When gaseous Hf(NMe2)3(OiPr)⁻ (doublet, anion of: tris(dimethylamido)(isopropoxo)hafnium) is calculated with ωB97X-D3(BJ) (remark: the ion is at best metastable), the highest Hirshfeld spin population on one dimethylamido ligand is 0.14 and the Hirshfeld spin population on the isopropoxo ligand is 0.10. When gaseous Si(NMe2)2(OiPr) (name: bis(dimethylamido)(isopropoxo)silicon) is calculated with ωB97X-D3(BJ), the highest Hirshfeld spin population on one dimethylamido ligand is 0.13 and the Hirshfeld spin population on the isopropoxo ligand is 0.10.